Computed values

- ordered PbGe0.5Si4.5C6 (P3m1): PW91 (remark: doubtful: it includes the strain energy of another functional's geometry) PbSi3C4–GeSi3C4 mixing energy (P-43m endmembers as reference) 6.724 meV per atom